We ran r2SCAN+U on Mn3OF5 (space group C2/m) and found that its max. atomic moment is 4.25 μB, its magnetisation μ0M is 0.00 T and its E(lowest non-FM order) − E(FM) is -13 meV per magnetic atom.

We ran hybrid DFT (HSE06) on Sr3Sc2O6 (space group I4/mmm) and found that its theoretical band gap Eg is 4.04 eV.

When ZnTi4N3 (space group P63/mmc) is calculated with DFT (r2SCAN), the formation energy is -1.55 eV per atom.

We ran r2SCAN+rVV10 on the (310) facet of brownmillerite C2A (remark: may be polar) and found that its surface energy is 1.84 J m-2.

When CaBiO3 (space group R3) is calculated with DFT (r2SCAN), the lattice thermal conductivity κa at 300 K from r2SCAN BTE calculations is 3.81 W/mK, the r2SCAN lattice thermal conductivity κL in the b direction at 300 K from the phonon Boltzmann equation is 3.81 W/mK, the r2SCAN BTE lattice thermal conductivity along c at 300 K is 3.30 W/mK, the Λ50 at 300 K (phonon BTE, r2SCAN) is 53.7 nm, the isotropic average of the lattice thermal conductivity tensor at 300 K without isotopic disorder (phonon Boltzmann equation, r2SCAN meta-GGA) is 3.64 W/mK and the 4ph scattering rate Γ_4ph normalised by the total rate for heat-carrying modes at 300 K (BTE with r2SCAN force constants) is 6.9 %.

We ran DFT (r2SCAN) on Sr2FeAlO6 (space group P4/mmm) and found that its average volume per atom is 10.9 Å³/atom.

When Ag2In2SeS3 (space group C2) is calculated with DFT (r2SCAN), the ρ_calc is 5.07 g/cm^3, the decomposition energy (negative if stable) is 2 meV per atom and the cohesive energy of the solid is 3.31 eV per atom.

When KSrYWO6 (space group F-43m) is calculated with DFT (r2SCAN), the theoretical minimum vertical gap between the valence and conduction bands is 3.03 eV.

We ran r2SCAN+U on melilite-type Ba2CoGe2O7 and found that its rigidity modulus is 34 GPa and its Young modulus is 89 GPa.

We ran DFT (r2SCAN) on TiV3Zn2C2 (space group P3m1) and found that its formation energy is -0.45 eV per atom.

We ran DFT (r2SCAN) on Sc5Ge3 (space group P6_3/mcm) and found that its imaginary part of the interband dielectric function averaged over 800–2500 nm is 19.8, its mean absorption cross section per unit volume of a small sphere in water at wavelengths from 700 to 1350 nm is 4.2 μm² per μm³ and its mean absorption cross section per unit volume of a small sphere in water at wavelengths from 400 to 700 nm is 14.8 μm² per μm³.

When the (221) facet of W2OsB2 (space group Pnnm) is calculated with DFT (r2SCAN), the surface energy is 2.54 J m-2.

We ran hybrid DFT (HSE06) on Cu2InAlSe4 (space group I-4) and found that its theoretical band gap Eg is 1.51 eV.

When Ba2SrTeO6 (space group R-3) is calculated with DFT (r2SCAN), the ρ_calc is 6.12 g/cm^3, the decomposition energy (negative if stable) is -45 meV per atom and the cohesive energy of the solid is 5.08 eV per atom.

When SiAs2Te4 (space group R-3m) is calculated with vdW-DF3-opt2, the ρ_calc is 6.10 g/cm^3, the decomposition energy (negative if stable) is 64 meV per atom and the D(EF) is 0.05 per eV per atom.

We ran DFT (r2SCAN) on MgAuZn (space group Pnma) and found that its formation energy is -0.42 eV per atom.